compound	method	remark	segregation energy from the same defect in bulk Al3Sc (negative if bound) [eV]
diffusion of the Sc self-interstitial along the Σ3 (112)[1-10] symmetric tilt grain boundary in L12 Al3Sc	RPBE	not checked against measurements; the defect's lowest form includes an antisite, and might come apart	-3.01